{"formula": "SiH2I(ads) → SiHI(ads) + H(ads) on Si-terminated tetragonal WSi2(112)", "xc": "harmonic transition-state theory on r²SCAN+rVV10//rev-vdW-DF2", "remark": "the same calculation in rev-vdW-DF2 missed its lab check on barriers", "log10(k_f/s⁻¹) at 200 °C": 6.9, "log10(k_f/s⁻¹) at 300 °C": 7.8, "log10(k_f/s⁻¹) at 400 °C": 8.4, "log10 of the backward rate constant in site⁻¹ s⁻¹ at 300 °C and unit coverages": 3.1}
{"formula": "the reaction SiH3* → SiH2* + H* on Si-terminated Mo5Si3(110)", "xc": "harmonic transition-state theory on rev-vdW-DF2", "remark": "this method missed its lab check on barriers", "log10(k_f/s⁻¹) at 200 °C": 6.9, "log10(k_f/s⁻¹) at 300 °C": 7.9, "log10(k_f/s⁻¹) at 400 °C": 8.7, "log10 of the backward rate constant in site⁻¹ s⁻¹ at 300 °C and unit coverages": 7.4}
{"formula": "the reaction Me-amd* → CH3NC(CH2)NCH3* + H* on Si-terminated CoSi2(111)", "case": "Me-amd: N,N'-dimethylacetamidinate", "xc": "harmonic transition-state theory on RPBE//rev-vdW-DF2", "log10(k_f/s⁻¹) at 200 °C": 1.4, "log10(k_f/s⁻¹) at 300 °C": 3.2, "log10(k_f/s⁻¹) at 400 °C": 4.6, "log10 of the backward rate constant in site⁻¹ s⁻¹ at 300 °C and unit coverages": 7.3}
{"formula": "RuO2* → RuO* + O* on Ru(0001) already carrying 3.9 × 10¹⁴ C adatoms/cm²", "case": "slab cell with a surface area of 1.02 nm²", "xc": "harmonic transition-state theory on optB88-vdW//rev-vdW-DF2", "remark": "the same calculation in rev-vdW-DF2 missed its lab check on clean surfaces' barriers; the search may have missed a lower arrangement of the layer", "log10(k_f/s⁻¹) at 200 °C": 9.2, "log10(k_f/s⁻¹) at 300 °C": 9.9, "log10(k_f/s⁻¹) at 400 °C": 10.3}
{"formula": "MoCl5(a) → MoCl4(a) + Cl(a) on the Mo(321) facet", "xc": "harmonic transition-state theory on r²SCAN+rVV10//rev-vdW-DF2", "remark": "the same calculation in rev-vdW-DF2 missed its lab check on barriers; the saddle has no imaginary mode on a rigid slab; it probably has a faster way to split; the saddle is mainly another motion than the bond's breaking; further bonds break past the saddle", "log10(k_f/s⁻¹) at 200 °C": 12.5, "log10(k_f/s⁻¹) at 300 °C": 12.5, "log10(k_f/s⁻¹) at 400 °C": 12.5, "log10 of the backward rate constant in site⁻¹ s⁻¹ at 300 °C and unit coverages": 0.7, "log10 of the probability of reaction per surface impingement from the gas at 300 °C": 0.0}
{"formula": "SiCl2(ads) → SiCl(ads) + Cl(ads) on Si-terminated RhSi(011) (MnP type, axes b < a < c)", "xc": "harmonic transition-state theory on RPBE//rev-vdW-DF2", "log10(k_f/s⁻¹) at 200 °C": 10.6, "log10(k_f/s⁻¹) at 300 °C": 11.0, "log10(k_f/s⁻¹) at 400 °C": 11.2, "log10 of the backward rate constant in site⁻¹ s⁻¹ at 300 °C and unit coverages": 7.9, "log10 of the probability of reaction per surface impingement from the gas at 300 °C": 0.0}
{"formula": "SiI2N(C(CH3)(NCH(CH3)2))(CH(CH3)2)* decomposition to SiI2* and iPr-amd* on CoSi(100) with Co/Si termination", "case": "iPr-amd: N,N'-diisopropylacetamidinate", "xc": "harmonic transition-state theory on rev-vdW-DF2", "remark": "this method missed its lab check on barriers; the barrier may be too low, as DFT didn't follow the whole path", "log10(k_f/s⁻¹) at 200 °C": 9.6, "log10(k_f/s⁻¹) at 300 °C": 10.2, "log10(k_f/s⁻¹) at 400 °C": 10.7, "log10 of the backward rate constant in site⁻¹ s⁻¹ at 300 °C and unit coverages": -1.1}
{"formula": "HCOOH(a) → CHOH(a) + O(a) on the Co(0001) facet", "xc": "harmonic transition-state theory on rev-vdW-DF2", "remark": "this method missed its lab check on barriers; the barrier may be far too high, as the path may not begin at the reactant's lowest pose", "log10(k_f/s⁻¹) at 200 °C": 4.2, "log10(k_f/s⁻¹) at 300 °C": 5.6, "log10(k_f/s⁻¹) at 400 °C": 6.5, "log10 of the backward rate constant in site⁻¹ s⁻¹ at 300 °C and unit coverages": 3.9, "log10 of the probability of reaction per surface impingement from the gas at 300 °C": -5.3}
{"formula": "reaction Pt(CH3)* + O* → Pt(CH2)* + OH* on the Pt(111) surface", "xc": "harmonic transition-state theory on r²SCAN+rVV10//rev-vdW-DF2", "remark": "the same calculation in rev-vdW-DF2 missed its lab check on barriers", "common logarithm of the rate constant of the forward reaction in s⁻¹ per site, at 200 °C and unit coverages": -3.8, "common logarithm of the rate constant of the forward reaction in s⁻¹ per site, at 300 °C and unit coverages": -1.0, "common logarithm of the rate constant of the forward reaction in s⁻¹ per site, at 400 °C and unit coverages": 0.9, "log10 of the backward rate constant in site⁻¹ s⁻¹ at 300 °C and unit coverages": 0.6}
{"formula": "reaction Cu(hfac)(cod)* → Cu(CF3C(O)CC(CF3)O)(cod)* + H* on Cu(111)", "case": "cod: 1,5-cyclooctadiene, hfac: hexafluoroacetylacetonate", "xc": "harmonic transition-state theory on rev-vdW-DF2", "remark": "this method missed its lab check on barriers; only an estimate, as no saddle converged", "log10(k_f/s⁻¹) at 200 °C": 2.7, "log10(k_f/s⁻¹) at 300 °C": 4.5, "log10(k_f/s⁻¹) at 400 °C": 5.8, "log10 of the backward rate constant in site⁻¹ s⁻¹ at 300 °C and unit coverages": 6.4, "log10 of the probability of reaction per surface impingement from the gas at 300 °C": -4.8}
{"formula": "reaction Ir(CH2CHCCH2)(Cp)* → Ir(Cp)* + CH2CHCCH2* on Ir(211)", "xc": "harmonic transition-state theory on rev-vdW-DF2", "remark": "this method missed its lab check on barriers", "log10(k_f/s⁻¹) at 200 °C": 9.6, "log10(k_f/s⁻¹) at 300 °C": 10.3, "log10(k_f/s⁻¹) at 400 °C": 10.9, "log10 of the backward rate constant in site⁻¹ s⁻¹ at 300 °C and unit coverages": 6.8}
{"formula": "reaction MoH2Cp2* → MoHCp2* + H* on Si-terminated hexagonal MoSi2(10-11)", "xc": "harmonic transition-state theory on optB88-vdW//rev-vdW-DF2", "remark": "the same calculation in rev-vdW-DF2 missed its lab check on barriers", "log10(k_f/s⁻¹) at 200 °C": 9.3, "log10(k_f/s⁻¹) at 300 °C": 9.8, "log10(k_f/s⁻¹) at 400 °C": 10.2, "log10 of the probability of reaction per surface impingement from the gas at 300 °C": 0.0}
{"formula": "loss of one H atom from adsorbed AlH(CH3) to the surface, forming Al(CH3)* and H*, on Al-terminated RuAl(100)", "xc": "harmonic transition-state theory on RPBE//rev-vdW-DF2", "log10(k_f/s⁻¹) at 200 °C": 2.3, "log10(k_f/s⁻¹) at 300 °C": 4.1, "log10(k_f/s⁻¹) at 400 °C": 5.4, "log10 of the backward rate constant in site⁻¹ s⁻¹ at 300 °C and unit coverages": 9.8}
{"formula": "reaction of adsorbed TiF4 with adsorbed AlI2 to give adsorbed AlFI2 and adsorbed TiF3 on Al-terminated γ-TiAl(110)", "xc": "harmonic transition-state theory on r²SCAN+rVV10//rev-vdW-DF2", "remark": "the same calculation in rev-vdW-DF2 missed its lab check on barriers; the slab's lower magnetic state isn't used", "common logarithm of the rate constant of the forward reaction in s⁻¹ per site, at 200 °C and unit coverages": 6.2, "common logarithm of the rate constant of the forward reaction in s⁻¹ per site, at 300 °C and unit coverages": 7.4, "common logarithm of the rate constant of the forward reaction in s⁻¹ per site, at 400 °C and unit coverages": 8.3}
{"formula": "elementary step Ta(NH3)Cl2* → Ta(NH3)Cl* + Cl* on the N-terminated (10-11) surface of ε-phase TaN", "xc": "harmonic transition-state theory on rev-vdW-DF2", "remark": "this method missed its lab check on barriers", "log10(k_f/s⁻¹) at 200 °C": 11.4, "log10(k_f/s⁻¹) at 300 °C": 11.7, "log10(k_f/s⁻¹) at 400 °C": 12.0, "log10 of the backward rate constant in site⁻¹ s⁻¹ at 300 °C and unit coverages": 7.9}
{"formula": "the reaction ScHCp2* → ScCp2* + H* on Al/Sc-terminated Al3Sc(111)", "xc": "harmonic transition-state theory on rev-vdW-DF2", "remark": "this method missed its lab check on barriers", "log10(k_f/s⁻¹) at 200 °C": 11.6, "log10(k_f/s⁻¹) at 300 °C": 11.9, "log10(k_f/s⁻¹) at 400 °C": 12.1, "log10 of the backward rate constant in site⁻¹ s⁻¹ at 300 °C and unit coverages": 11.5}
{"formula": "elementary step SiHCl2* → SiCl2* + H* on the Si-terminated (011) surface of PtSi (axes b < a < c)", "xc": "harmonic transition-state theory on r²SCAN+rVV10//rev-vdW-DF2", "remark": "the same calculation in rev-vdW-DF2 missed its lab check on barriers", "log10(k_f/s⁻¹) at 200 °C": 6.5, "log10(k_f/s⁻¹) at 300 °C": 7.6, "log10(k_f/s⁻¹) at 400 °C": 8.4, "log10 of the backward rate constant in site⁻¹ s⁻¹ at 300 °C and unit coverages": 5.0}
{"formula": "reaction CO* → C* + O* on Ni/Si-terminated NiSi(111) precovered with 13.0 Si per nm²", "case": "slab cell with a surface area of 1.16 nm²", "xc": "harmonic transition-state theory on r²SCAN+rVV10//rev-vdW-DF2", "remark": "the same calculation in rev-vdW-DF2 missed its lab check on clean surfaces' barriers; the surface itself rearranges", "log10(k_f/s⁻¹) at 200 °C": 5.5, "log10(k_f/s⁻¹) at 300 °C": 6.7, "log10(k_f/s⁻¹) at 400 °C": 7.5, "log10 of the backward rate constant in site⁻¹ s⁻¹ at 300 °C and unit coverages": -4.3, "log10 of the probability of reaction per surface impingement from the gas at 300 °C": -7.5}
{"formula": "loss of one H atom from adsorbed SiHBr2 to the surface, forming SiBr2* and H*, on Si-terminated NbSi2(10-12)", "xc": "harmonic transition-state theory on rev-vdW-DF2", "remark": "this method missed its lab check on barriers", "log10(k_f/s⁻¹) at 200 °C": 10.8, "log10(k_f/s⁻¹) at 300 °C": 11.2, "log10(k_f/s⁻¹) at 400 °C": 11.5, "log10 of the backward rate constant in site⁻¹ s⁻¹ at 300 °C and unit coverages": 8.8}
{"formula": "Cl transfer from TiCpCl3* to AlCl3* to form TiCpCl2* and AlCl4* on Al-terminated Al3Ti(110)", "xc": "harmonic transition-state theory on optB88-vdW//rev-vdW-DF2", "remark": "the same calculation in rev-vdW-DF2 missed its lab check on barriers; a lower path, on which other bonds change too, may exist", "common logarithm of the rate constant of the forward reaction in s⁻¹ per site, at 200 °C and unit coverages": 5.8, "common logarithm of the rate constant of the forward reaction in s⁻¹ per site, at 300 °C and unit coverages": 6.8, "common logarithm of the rate constant of the forward reaction in s⁻¹ per site, at 400 °C and unit coverages": 7.5, "log10 of the backward rate constant in site⁻¹ s⁻¹ at 300 °C and unit coverages": 4.5}
{"formula": "surface decomposition of CHNH2* to CHNH* + H* on the Al termination of θ-CuAl2(001)", "xc": "harmonic transition-state theory on r²SCAN+rVV10//rev-vdW-DF2", "remark": "the same calculation in rev-vdW-DF2 missed its lab check on barriers", "log10(k_f/s⁻¹) at 200 °C": -0.2, "log10(k_f/s⁻¹) at 300 °C": 2.2, "log10(k_f/s⁻¹) at 400 °C": 3.9, "log10 of the backward rate constant in site⁻¹ s⁻¹ at 300 °C and unit coverages": 5.5}
{"formula": "the reaction Ti(N(CH3)2)2(NH2)Cl* → Ti(N(CH3)2)2Cl* + NH2* on N/Ti-terminated TiN(100)", "xc": "harmonic transition-state theory on optB88-vdW//rev-vdW-DF2", "remark": "the same calculation in rev-vdW-DF2 missed its lab check on barriers", "log10(k_f/s⁻¹) at 200 °C": -2.3, "log10(k_f/s⁻¹) at 300 °C": 0.5, "log10(k_f/s⁻¹) at 400 °C": 2.5, "log10 of the backward rate constant in site⁻¹ s⁻¹ at 300 °C and unit coverages": 10.3}
{"formula": "Al(CH3)2(a) + RhCl3(a) → Al(CH3)2Cl(a) + RhCl2(a) on a Rh(111) surface", "xc": "harmonic transition-state theory on RPBE//rev-vdW-DF2", "remark": "close to its periodic image, so may depend on the cell's size; only an estimate, as no saddle converged", "common logarithm of the rate constant of the forward reaction in s⁻¹ per site, at 200 °C and unit coverages": 8.8, "common logarithm of the rate constant of the forward reaction in s⁻¹ per site, at 300 °C and unit coverages": 9.3, "common logarithm of the rate constant of the forward reaction in s⁻¹ per site, at 400 °C and unit coverages": 9.7, "log10 of the backward rate constant in site⁻¹ s⁻¹ at 300 °C and unit coverages": 10.0}
{"formula": "the reaction AlH3(N(CH3)3)* → AlH2(N(CH3)3)* + H* on Al-terminated Al3Ta(110)", "xc": "harmonic transition-state theory on rev-vdW-DF2", "remark": "this method missed its lab check on barriers; the saddle is mainly another motion than the bond's breaking", "log10(k_f/s⁻¹) at 200 °C": 9.8, "log10(k_f/s⁻¹) at 300 °C": 10.5, "log10(k_f/s⁻¹) at 400 °C": 11.0, "log10 of the probability of reaction per surface impingement from the gas at 300 °C": 0.0}